{"compound": "2H-AlN", "system": "Ir_Al center, charge +1, spin 1/2, about C1 symmetry, nucleus: Ir with 4 N at 1.97 to 2.06 Å, part of the defect and with the most spin", "method": "DD-PBE0 on HSE06 geometries", "remark": "transition-metal guests' couplings missed their lab check; much of the isotropic part may be the PAW potential's error; the PAW potential made test molecules' isotropic parts too large; the orbital term is left out, and may be large; the isotropic part lacks core polarization", "A_iso(¹⁹³Ir) [MHz]": -63.7}
{"compound": "monoclinic ZrO2", "space_group": "P21/c, no. 14", "system": "Ir_Zr center, charge 0, spin 1/2, about C1 symmetry, nucleus: Ir with 6 O at 1.94 to 2.12 Å, part of the defect and with the most spin", "method": "PBEsol on HSE06 geometries", "remark": "transition-metal guests' couplings missed their lab check; much of the isotropic part may be the PAW potential's error; the PAW potential made test molecules' isotropic parts too large; the orbital term is left out, and may be large; the isotropic part lacks core polarization", "A_iso(¹⁹³Ir) [MHz]": -26.1}